Crystal  Space group  measured  Method  Remark  Electron effective mass m* [m_e]
CsAu3O2  P-3m1, #164  -  GLLB-SC  -  2.13
WO3 (tungsten(VI) oxide)  Pbca, #61  WO3 (P21/c): electron mass 0.9 m_e (298 K, approximate value)  LAK  doubtful  0.44